Calculated properties

gaseous Ga(tBu)3, name: tris(tert-butyl)gallium | G0W0@ωB97X-D3(BJ)//ωB97X-D3(BJ) (remark: not checked against measurements) | binding energy of occupied level 2 counted down from the HOMO, degenerate levels counted once: 11.2 eV | binding energy of occupied level 3 counted down from the HOMO, degenerate levels counted once: 11.6 eV | binding energy of occupied level 4 counted down from the HOMO, degenerate levels counted once: 11.7 eV | binding energy of occupied level 5 counted down from the HOMO, degenerate levels counted once: 12.9 eV | binding energy of occupied level 6 counted down from the HOMO, degenerate levels counted once: 13.3 eV | binding energy of occupied level 7 counted down from the HOMO, degenerate levels counted once: 13.6 eV
Al2SbAs (P-4m2), Na on Al's site, an ordered alloy, with the pure elements as reservoirs | r²SCAN+rVV10 with HSE06 band edges + a polaron self-interaction correction (remark: not checked against measurements) | ΔHf (EF = E_VBM + Eg/2): 1.82 eV | most stable charge state with the Fermi level at midgap: -1 e
aqueous conversion of [Cu(C6H5N3)2(H2O)4]²⁺ (octahedral, doublet, ligand bound by 2 ring N, protonated at ring N ×2) to [Cu(C6H5N3)2(H2O)3]²⁺ (square pyramidal, doublet, ligand bound by 2 ring N, protonated at ring N ×2), balanced by liquid water; ligand, in any protonation state: benzotriazole | PBE0-D3(BJ)/SMD//B3LYP-D4 with no outer waters (remark: not checked against measurements) | standard Gibbs energy change at 25 °C: -1.6 kJ mol⁻¹
amorphous In2O3, O atom (bonded to 3 In; 3.79 Å from the defect) at interstitial H (charge -1; as H on metal; nearest metals In at 1.8 Å, In at 2.0 Å, In at 2.9 Å, In at 3.1 Å and In at 3.1 Å) | DFT-r2SCAN (remark: not checked against measurements; a learned potential made the glass; usually not the lowest form at this charge; includes a lasting rearrangement of the glass; without the cell's charged background, about 0.2 eV higher per unit of positive charge; with the core hole its sign may differ) | initial-state ΔBE(O 1s) vs. the O mean in the defect-free film: -0.20 eV | O 1s BE shift (initial state only, same atom, defective minus pristine): -0.23 eV
hexagonal lanthana (P-3m1, No. 164), Al–N complex (Al_La–N_O), charge 0, spin 1/2, on the O site with 6 La at a mean 2.73 Å, about Cs symmetry, nucleus: La with 6 O at 2.36 to 2.85 Å and 1 N at 2.75 Å, 2.75 Å from the atom with the most spin, mean of 2 alike | PBEsol on HSE06 geometries (remark: this charge is never the stable one; the isotropic part lacks core polarization) | isotropic HFCC for lanthanum-139: -13.6 MHz | b(¹³⁹La) (A∥ = a_iso + 2b): -1.33 MHz
single Ti adatom on bare CoSi2(111), ending in a Si-Co-Si trilayer | rev-vdW-DF2 (remark: the same calculation in r2SCAN+rVV10 missed its lab check on metal adatoms) | energy change on adsorbing an isolated atom on the surface (negative if bound): -6.531 eV
β-Si3N4(0001) with 6.0 NH2/nm² and 6.0 NH/nm², band of the C-H stretch of CH3 bonded to N (mixed with the antisymmetric C-H stretch of CH3 bonded to N; the higher in wavenumber of 2 such; 2 modes per cell) at the reacting site before the step N-Hf(NH2)(NMe2)2* + NH3 → N-Hf(NH2)2(NMe2)* + HNMe2 (earlier: Hf(NMe2)4 binds at N-H and loses NMe2 as HNMe2, then NH3 replaces the grafted group's NMe2 with NH2, releasing HNMe2), simulation cell of 1.5 nm² | DFT-PBEsol (remark: such values missed their lab check in r2SCAN+rVV10) | intensity-weighted band centre (harmonic): 3003 cm^-1
magnesium fluoride (MgF2) (P42/mnm, No. 136), rutile-type structure, shear on (110) along [001], other stresses relaxed | RPBE | Cauchy shear stress at 1.4% shear strain: 0.68 GPa | Cauchy shear stress at 3.5% shear strain: 1.68 GPa | Cauchy shear stress at 7% shear strain: 3.33 GPa | Cauchy shear stress at 10.5% shear strain: 4.90 GPa | Cauchy shear stress at 14% shear strain: 6.35 GPa | Cauchy shear stress at 17.5% shear strain: 7.56 GPa
bare Si0.5Ge0.5(100) in the p(2×2) buckled-dimer reconstruction, C atom (bonded to H and 2 O) of intact adsorbed HCOOH, adsorption density 0.82 nm⁻² | r²SCAN ΔSCF on r²SCAN+rVV10 geometries (remark: one random arrangement of the alloy; less sure, as electrons probably drifted into a level that the hole pulls down) | C 1s core ionization energy (relative to the vacuum level of the surface with no adsorbate, calibrated using one experimental peak): 293.22 eV
interstitial H in amorphous In-Ga-Zn oxide (In:Ga:Zn = 5:1:3), 168-atom sample no. 1 | HISS + transition-state theory with r²SCAN prefactors (remark: a learned potential made the glass; the activation energy is too high, to judge by measurements) | activation energy for defect diffusion (charge +1, 100–400 °C): 1.18 eV | common logarithm of the pre-exponential diffusion constant D₀ in cm² s⁻¹, charge state +1, 100 to 400 °C: -1.6
gallium(III) arsenide (GaAs), S–vacancy complex (S_As–Va_Ga), charge -2, atom: Ga with 1 S at 2.37 Å and 3 As at 2.45 to 2.46 Å, 2.4 Å from the defect | r²SCAN ΔSCF (remark: such values missed their lab check, which had only other elements; one k-point can split like atoms by about 0.3 eV) | change in gallium 2p binding energy from its perfect-crystal value: -0.11 eV | initial-state contribution to the Ga 2p core-level shift relative to the perfect crystal: -0.19 eV | final-state relaxation contribution to the Ga 2p BE shift from the perfect-lattice value: 0.08 eV
interstitial Ag in Si-rich a-SiN:H (13 at.% H), ground-state site in each structural model, averaged over models | DD-PBE0 on r²SCAN geometries (remark: not checked against measurements; the glass is a bond-switching model; charge or spin leaves the guest in some cells) | (2+/+) charge transition level above the VBM: 0.26 eV
reaction Mo(N(CH3)2)4* → Mo(CH3NCH2)(N(CH3)2)3* + H* on Si-terminated tetragonal MoSi2(112) precovered with 4.8 H per nm², A = 1.65 nm² | harmonic transition-state theory on optB88-vdW//rev-vdW-DF2 (remark: the same calculation in rev-vdW-DF2 missed its lab check on clean surfaces' barriers; the surface itself rearranges; may be too fast, as any rise to the separated fragments isn't counted) | log10 of the forward rate constant in s⁻¹ at 200 °C: 4.2 | log10 of the forward rate constant in s⁻¹ at 300 °C: 5.8 | log10 of the forward rate constant in s⁻¹ at 400 °C: 6.9
Y-doped wurtzite Al0.67Sc0.33N with Y on 16.7% of cation sites, (0001) film with εxx = εyy = +2% in the film plane, one Al24Sc16Y8N48 SQS supercell, all dipoles reversed together via the layered hexagonal structure | DFT (LDA) | c-axis spontaneous polarization, half the polarization change on switching: 63.4 μC cm⁻²
α-cristobalite SiO2(101) with 4.9 single silanols per nm², reaction La-O-H* + ZnEt2 → La-O-ZnEt* + C2H6 (next cycle's ligand exchange; following O-H* + LaCp3 → O-La(C5H5)2* + CpH and then O-La(C5H5)2* + H2O → O-La(C5H5)(OH)* + CpH and then O-La(C5H5)(OH)* + H2O → O-La(OH)2* + CpH; the grafted La is bonded to two O and two OH of the surface), 1.63 nm² cell | rev-vdW-DF2//r²SCAN+rVV10 (remark: not checked against measurements; the starting surface has a lower form) | E_rxn (non-interacting reactants to non-interacting products): -2.11 eV | reaction energy from isolated reactants to adsorbed products (before desorption): -2.37 eV | ΔE for desorption of the volatile product: 0.27 eV
an O dangling bond (backed by one Ge) with added H near the interface of GeO2 on Ge(110), 1.6 Å into the amorphous GeO2 from interface 1 | DFT-HSE06 (remark: one site in one model; the defect moves or rebonds away from this site; its rebonding leaves an atom further out short of a bond; a lower structure may be missing; not checked against measurements) | Eb (>0 bound) vs. interstitial H at 5.6 Å in a-GeO2, EF = E_VBM(Ge): 1.51 eV | Eb (>0 bound) vs. interstitial H at 5.6 Å in a-GeO2, EF at Ge mid-gap: 1.84 eV
amorphous In-Ga oxide (In:Ga = 1:5), O atom (bonded to 1 In and 2 Ga; 2.87 Å from the defect) at an O vacancy (charge +2; the missing O was bonded to 3 Ga; nearest metals Ga at 2.1 Å, Ga at 2.3 Å, Ga at 2.7 Å, Ga at 2.7 Å and Ga at 3.8 Å) | LAK on r²SCAN geometries (remark: such values missed their lab check; a learned potential made the glass; the sign means little, as η is near 1) | ¹⁷O NMR quadrupolar coupling parameter C_Q: -5.10 MHz
extra Au atom in OSG (SiCOH) in which one quarter of the bridges are CH2, q = +1, midgap Fermi level, mean over the most stable site in each supercell | DD-PBE0 on r²SCAN geometries (remark: not checked against measurements; the glass is a bond-switching model; this method may prefer other sites) | formation energy with μ_Au set to the energy of an isolated Au atom: 0.24 eV
hydroxylated monoclinic HfO2 (-111) facet with 2.3 terminal OH and 2.3 μ-OH groups per nm², C atom (in C5O5W; bonded to O and W; C-O 1.15 Å, C-W 1.97 Å) of the adsorbed product of the step W(CO)6 → W(CO)5* + CO, adsorption density 0.76 nm⁻² | r²SCAN+rVV10 (remark: the product may have lower forms) | height above the topmost non-hydrogen atom of the adsorbate-free surface: 3.3 Å
hydroxylated monoclinic ZrO2(-111), with 4.5 bridging OH per nm², surface O atom (bonded to H and Zr, and to Hf of the adsorbate; donating an H bond to O; 0.9 Å above the adsorbate-free surface's top heavy atom) beside reacted HfCp2Cl2 (split into C10H10ClHf (on O) and Cl (on Zr)), coverage 0.75 per nm² | r²SCAN on r²SCAN+rVV10 geometries (remark: other products may be lower) | ground-state Bader charge of O: -1.33 e | atoms-in-molecules (AIM) charge on O with the core vacancy present and its charge counted: -0.85 e
fluorite calcium fluoride, La-on-Ca substitution, spin magnetic moments of 1 and 0 μB in charge states 0 and -1, respectively, metastable in charge state -1 | DD-r²SCAN (remark: a lower electronic state was found; such values missed their lab check) | E_opt (vertical), electron photoionization to the conduction band from charge -1: 2.18 eV | Eem for hole capture at q = -1 (vertical, if radiative): 10.58 eV
monoclinic gallium(III) oxide, Li–Zr complex (Li_Ga–Zr_Ga), charge +1, spin 1, on the Ga site with 4 O at a mean 1.84 Å and the Ga site with 6 O at a mean 2.00 Å, about C1 symmetry, nucleus: Ga with 4 O at 1.81 to 1.89 Å, 3.54 Å from the atom with the most spin | DD-PBE0 on HSE06 geometries (remark: the isotropic part lacks core polarization) | ⁶⁹Ga isotropic hyperfine coupling: -40.3 MHz | axial hyperfine coupling constant b of ⁶⁹Ga (with A∥ = a + 2b): 0.69 MHz
AlClI2 on aluminum-terminated D0₂₃-structured ZrAl3(110) | rev-vdW-DF2 (remark: this method missed its lab check; some starts fell apart, so it may be short-lived) | ΔE_ads (negative for stable adsorption): -2.53 eV | formation energy (reference phases: Al(s), HCl(g), HI(g), H2(g)): -5.33 eV
non-crystalline In-Zn oxide of metal composition In:Zn = 1:3, Zn atom (bonded to 4 O; 2.50 Å from the defect) at an O vacancy with one H 3.5 Å away (charge -1; as H on metal; the missing O was bonded to 1 In and 3 Zn; the metals nearest to the vacant site are Zn at 1.5 Å, Zn at 2.0 Å, Zn at 2.1 Å, In at 2.1 Å and In at 3.5 Å) | HSE06 on r²SCAN geometries (remark: such values missed their lab check; a learned potential made the glass; it may ionize in a larger cell; metals trap two of the electrons, and in HSE06 such forms are almost never as stable as charge +1; the sign means little, as η is near 1) | ⁶⁷Zn quadrupolar coupling constant C_Q: 20.0 MHz